Simulation summary

amorphous In-Ga oxide (In:Ga = 1:5), O atom (bonded to 2 In and 2 Ga; 3.09 Å from the defect) at an O vacancy holding one H (charge -1; as H on metal; the missing O was bonded to 1 In and 3 Ga; nearest metals Ga at 1.5 Å, Ga at 2.1 Å, Ga at 2.1 Å, In at 2.3 Å and In at 3.5 Å)
functional: r2SCAN
remark: not checked against measurements; a learned potential made the glass; metals trap two of the electrons, and in HSE06 such forms are almost never as stable as charge +1; without the cell's charged background, about 0.2 eV higher per unit of positive charge; with the core hole its sign may differ
initial-state O 1s binding energy relative to the average for oxygen in the defect-free film: -0.33 eV
initial-state O 1s core-level shift (CLS) from the same atom's binding energy in the pristine structure: 0.11 eV